Computed values

the reaction CH3NH* → CH2NH* + H* on Pt(111) was studied in rev-vdW-DF2 (remark: not checked against measurements), where its Δ_rE for separately adsorbed species equals -0.23 eV.

Within LAK on r²SCAN geometries, an O atom (bonded to 1 In and 2 Zn; 3.78 Å from the defect) at two interstitial H from a split H2 (charge 0; as one H on metal and a hydroxyl; the metals nearest to either H are Zn at 1.6 Å, Zn at 2.4 Å, Zn at 2.4 Å, Zn at 2.5 Å and In at 2.6 Å) in amorphous In-Zn oxide (In:Zn = 1:2) (remark: such values missed their lab check; a learned potential made the glass) is found to have a ¹⁷O C_Q of 4.27 MHz.

Within rev-vdW-DF2, an ordered monolayer of the carboxylic acid C7H5F9O2 (R-COOH → RCOO* + H*, R = 1H,1H,2H,2H-perfluorohexyl, H* on a surface anion) on bare (-111) surface of the monoclinic polymorph of HfO2 (2.29 molecules per nm², 1 per cell) (remark: this kind of calculation missed its lab check) is found to have a height of the monolayer's topmost atom above that of the uncoated surface, excluding hydrogen atoms of 6.5 Å.

Within r2SCAN, an O atom (neighbours In at 2.02 Å (which has 5 O), In at 2.07 Å (5 O), In at 2.31 Å (5 O); 2.58 Å from the defect) at interstitial H (charge -1; as H on metal; nearest metals Zn at 1.6 Å, In at 2.3 Å, In at 2.6 Å, Zn at 3.7 Å and Ga at 3.7 Å) in amorphous 3:1:1 indium-gallium-zinc oxide (remark: not checked against measurements; a learned potential made the glass; usually not the lowest form at this charge; includes a lasting rearrangement of the glass; without the cell's charged background, about 0.2 eV higher per unit of positive charge; with the core hole its sign may differ) is found to have an O 1s XPS binding energy shift (initial-state approximation) referenced to the mean of all O sites in the defect-free film of -0.30 eV and an initial-state oxygen 1s core-electron binding energy minus that of the same atom without the defect of -0.63 eV.

Within r²SCAN+rVV10 on r²SCAN geometries, cleavage through a sheet of P on N sites in the (10-10) plane of TaN (P-6m2) (WC-type structure, 2.95 P per nm² or 1 per 4 primitive cells of the plane, neutral cell, cut between atomic planes 1.70 Å apart, with N outermost on one side and Ta on the other) (remark: not checked against measurements; r2SCAN probably overstates the clean faces' magnetism; the clean faces are a reconstruction, which may need heat to form) is found to have a change in relaxed ideal work of fracture per P atom (energy at the new surface minus that in the bulk, negative if embrittling) of -2.17 eV, a relative change in relaxed cleavage energy compared with the pristine crystal of -20.7 % and a relaxed cleavage energy (sum over both faces) of 3.91 J m-2.

a polar o-phase (Pca21) Hf0.5Zr0.5O2 (001) film with 6 layers of metal ions and vacuum on both sides (polar axis c, Hf and Zr in alternate planes, 1×2 cell, with 3 × (F⁻ added on the positive face and O replaced by F on the negative face) per 53 Å² cell) was studied in PBEsol on r²SCAN+rVV10 geometries (remark: not checked against measurements; includes the effect of the field from its faces' net charge; it may have no barrier to the lower form; rough, as the bare film leaves this phase; only metastable), where its surface charge-pair formation energy E_f with respect to the clean film (per pair, HF in, H2O out, favorable if negative) equals -2.057 eV.

Within RPBE//rev-vdW-DF2, the reaction CH3CH2CHC* → CH3CHCHC* + H* on Si-terminated HfSi(210) (axes b < c < a) (remark: not checked against measurements) is found to have a Δ_rE for separately adsorbed species of 0.13 eV.

Within r2SCAN, V_O + Cl near the interface of a-HfO2 on a-InGaZnO4 (5.7 Å into the amorphous HfO2 from interface 1) (remark: one site in one model; a lower structure may be missing; includes a wider rearrangement of the stack; not checked against measurements) is found to have a defect passivation energy, Cl2 molecule reference, mid-gap Fermi level of amorphous InGaZnO4 (negative = energy released) of -0.09 eV and a ΔE_pass for HCl → passivated defect + 1/2 H2, E_F at midgap of a-InGaZnO4 (negative = exothermic) of 0.88 eV.

Within HSE06, interstitial O near the interface of Si2N2O on Si(001) (0.3 Å into the Si from interface 2, bonded to 2 Si at charge 0, bonded to 2 Si at charge -2, Fermi level at the VBM of Si, against O2 molecules) (remark: one site in one model; its rebonding leaves an atom further out short of a bond; the defect moves or rebonds away from this site; not checked against measurements) is found to have a defect formation energy in charge state -1 of -0.86 eV.

CoCl2 on the Al/Co-terminated (110) surface of CoAl at an initial H coverage of 6.6 atoms nm⁻² (0.91 nm² cell) was studied in rev-vdW-DF2 (remark: this method missed its lab check on clean surfaces; it may split as it lands), where its coverage-induced change in adsorption energy from the clean surface (positive if weaker) equals 0.31 eV.

The reaction Zn-O + HF → Zn-F + H-O of one molecule with one Zn-O bond in amorphous Zn2SiO4 (at one 2.04 Å bond picked for a low transition state, with the attacked Zn bonded to 5 O, and the leaving O to 1 Si and 2 Zn at angles of 104° and 125° to the bond, in the product) was studied in r²SCAN+rVV10 (remark: a learned potential made the glass; other bonds change too; the molecule falls apart with no barrier), where its net charge on the attacked Zn by Bader partitioning equals 1.39 e, its Bader charge of the leaving oxygen equals -1.48 e, its net atomic charge of the molecule's F from Bader analysis equals -0.78 e and its Bader charge of the transferred hydrogen equals 0.68 e.

a HfSSe (S-Hf-Se from the bottom) on SnS2 bilayer in AbC BcA stacking (sites lettered from the bottom, anions in capitals, strained to a common lattice) was studied in rev-vdW-DF2 with spin-orbit coupling (remark: not checked against measurements), where its E_v(Γ) vs. top-surface vacuum level equals -5.769 eV, its fraction of the VBM state localized on layer 1 from the bottom equals 0.00 %, its fraction of the VBM state localized on layer 2 from the bottom equals 100 %, its conduction band edge at M with respect to the vacuum level above the slab equals -5.458 eV, its fraction of the CBM state localized on layer 1 from the bottom equals 75 % and its fraction of the CBM state localized on layer 2 from the bottom equals 25 %.

The reaction SiH2Cl2(g) → SiHCl2* + H* (dissociative adsorption; SiHCl2 goes to the Sn atom and H to the Ge atom) at the two atoms of one dimer (bare Ge and bare Sn) on otherwise H-covered Ge(001)-2×1 (2.56 nm² cell) was studied in HSE06-D3(BJ)//r²SCAN+rVV10 (remark: not checked against measurements; one fragment hasn't reached its own site; other bonds change too; the product isn't quite the equation's), where its E(product) − E(separated reactants) equals -0.73 eV.

Within r2SCAN, an H atom (neighbours Ga at 1.57 Å (which has 3 O), In at 2.03 Å (4 O); nearest O at 2.59 and 2.65 Å) at an O vacancy holding one H (charge -1; as H on metal; the missing O was bonded to 1 In and 2 Ga; nearest metals In at 1.7 Å, Ga at 1.9 Å, Ga at 2.4 Å, In at 3.2 Å and Ga at 3.4 Å) in amorphous In-Ga oxide (In:Ga = 2:1) (remark: such values missed their lab check, which had only other elements; a learned potential made the glass; it may ionize in a larger cell; metals trap two of the electrons, and in HSE06 such forms are almost never as stable as charge +1) is found to have a nuclear quadrupole coupling constant C_Q of ²H of 0.090 MHz and an asymmetry parameter of the nuclear quadrupole interaction of 0.09.

a shorted FeCAP made of (001)-oriented Pca21 ZrO2 and (111)-oriented, titanium-terminated TiN electrodes (8 cation planes thick, rock-salt TiN strained to fit the film, abrupt single-domain model, polarization counted from cubic fluorite, with 1/2 N added for each outermost cation at its top interface, polarized away from the top interface) was studied in RPBE on r²SCAN+rVV10 geometries (remark: not checked against measurements; a band edge is near the Fermi level in r2SCAN+rVV10, so carriers may spill into the film), where its out-of-plane electric field in the film (negative when opposite to the polarization) equals -3.4 MV/cm.

Within transition-state theory on ωB97M-V//r²SCAN+rVV10 with a CCSD(T) cluster correction, the ligand transfer F* + PCl3 → Cl* + PFCl2, which hands Cl to a top Si atom (originally bonded to 3 O and 1 F) on α-cristobalite SiO2(101), θ(F) = 4.9 nm⁻² (1.63 nm² cell) (remark: r2SCAN+rVV10 missed its lab check on barriers) is found to have a log10 of the pseudo-first-order rate constant in s⁻¹ per free site, from the gas at 1 Torr and 150 °C of -24.7, a log10 of the pseudo-first-order rate constant in s⁻¹ per free site, from the gas at 1 Torr and 250 °C of -19.8, a log10 of the pseudo-first-order rate constant in s⁻¹ per free site, from the gas at 1 Torr and 350 °C of -16.4, a base-10 logarithm of the forward rate constant in s⁻¹ at 150 °C, with the adsorbed state as the initial state of -17.1, a base-10 logarithm of the forward rate constant in s⁻¹ at 250 °C, with the adsorbed state as the initial state of -11.6 and a base-10 logarithm of the forward rate constant in s⁻¹ at 350 °C, with the adsorbed state as the initial state of -7.8.